DFT results

Compound  Symmetry  System  Method  Remark  Substitutional energy [eV]
Ga5AlAsSb5  Pm  B substituting for Ga (site 5 of 5), 1 in 20  hybrid DFT (HSE06)  -  2.39
In3GaAl2N6  R3  B substituting for Ga, 1 in 4  DFT (PBEsol)  -  1.40
lead diselenide  I4/mcm, #140  S_Se, 1 of 16 replaced  hybrid DFT (HSE06)  -  0.12
A15 trimolybdenum silicide  Pm-3n, #223  Rh_Si, 1 of 8 replaced  PET-MAD-S 1.6 (machine-learned potential)  -  0.92
Y2PdAu3Al4  P-4m2, #115  Pt_Pd, 1 of 4 replaced  SOGGA11  doubtful: it includes the strain energy of another functional's geometry  -0.45
Fr2TaCl6  Fm-3m  S substituting for Cl, 1 in 24  DFT (r2SCAN)  -  0.17
Sc4RhPd2Ga  R-3m, #166  Al_Ga, 1 of 4 replaced  DFT (r2SCAN)  -  0.44
Cu3SbTe4  I-42m, #121  Zn_Cu (site 2 of 2), 1 of 12 replaced  rev-vdW-DF2  doubtful: it includes the strain energy of another functional's geometry  -0.61
Ga3Al2B3P8  P222, #16  Si_Ga (site 2 of 2), 1 of 6 replaced  DFT (LDA)  doubtful: it includes the strain energy of another functional's geometry  0.82
ZrAu  P4/nmm  Pd substituting for Au, 1 in 16  r2SCAN+SOC  doubtful: it includes the strain energy of another functional's geometry  -0.07
HgGa4As4Se  R3m, #160  S_Se, 1 of 4 replaced  DFT (PBEsol)  doubtful  -0.19
ZrTiPd  P4/nmm, #129  W_Zr, 1 of 8 replaced  SCAN  doubtful: it includes the strain energy of another functional's geometry  1.54
tetragonal rutile tin dioxide  -  Ta_Sn, 1 of 8 replaced  DFT (r2SCAN)  -  -2.85
Cu4GaP10  R3m, #160  Co_Cu (6-fold site), 1 of 8 replaced  r2SCAN+rVV10  doubtful: it includes the strain energy of another functional's geometry  0.16
Si4CGe3  P-4m2, #115  P_Ge (site 1 of 2), 1 of 12 replaced  MACE-MPA-0 (machine-learned potential)  -  -0.71
Ba2SrCl6  P-62m, #189  I_Cl (12-fold site), 1 of 36 replaced  PET-OMat-S (machine-learned potential)  -  1.79
tribarium silicate  I4/mcm, #140  Te_Si, 1 of 4 replaced  PET-OMat-S (machine-learned potential)  -  6.62
In2Al5As5Sb2  Cm  Pb substituting for In (site 2 of 2), 1 in 6  r2SCAN+rVV10  doubtful  1.49
L12 FePd3  Pm-3m  V substituting for Fe, 1 in 8  DFT (PBEsol)  -  -0.66
Zr2W2C3  R-3m, #166  Mo_W, 1 of 8 replaced  PET-OMat-S (machine-learned potential)  -  -0.16
Ca2GaAl  Cmcm, #63  In_Al, 1 of 8 replaced  DFT (r2SCAN)  -  -0.27
AgNb3O8  Cm  As substituting for O (site 7 of 8), 1 in 24  optB86b-vdW  doubtful: it includes the strain energy of another functional's geometry  6.86
V4Rh4Co  I4/mmm, #139  Au_Rh, 1 of 12 replaced  SG4  doubtful: it includes the strain energy of another functional's geometry  1.03
hexagonal yttrium oxide  P-3m1, #164  Ti_Y, 1 of 18 replaced  DFT (r2SCAN)  doubtful: the run may have ended in a false, metastable or unconverged electronic or spin state  2.77